{"formula": "bare RuAl (110) substrate", "case": "surface Al atom (bonded to 6 Ru and 4 Al, and to I of the adsorbate; level with the adsorbate-free surface's top heavy atom) beside reacted SiH2I2 (split into SiH (on Ru), H (on Ru), I (on Ru) and I (on Al and Ru)), coverage 1.00 per nm²", "xc": "r²SCAN+rVV10", "remark": "other products may be lower", "distance from Al to its nearest bonded Ru neighbour [Å]": 2.54, "maximum Al–Ru bond length [Å]": 2.62, "smallest bonded Al–Al distance [Å]": 2.92, "d_max(Al–Al) [Å]": 2.97, "Al–I(ads) bond length [Å]": 2.98}